At the PET-OMAD-S (machine-learned potential) level, rhombohedral Al3Ga2As4Sb [R3m] (remark: without LO-TO splitting) shows a maximum zone-center phonon frequency (no LO-TO splitting) of 364 1/cm.
At the SevenNet-l3i5 (machine-learned potential) level, B3 TiC(110) surface (8.4 Å thick film) shows a surface energy σ of 1.77 J m⁻². In experiments on TiC (Fm-3m), the mean surface energy is 1.19 J/m² (face).
According to hybrid DFT (HSE06), trigonal AlCu2ScO4 [P-3m1] has a computed largest energy gap near the Fermi level of 3.474 eV and a computed gap between the highest occupied and lowest unoccupied levels of 3.474 eV.
According to DFT (PBE), rhombohedral NiPdSi4(11-20) surface [R-3m] (3.9 Å thick film) has a density of states within about 0.2 eV of the Fermi energy of 0.358 states/eV per atom.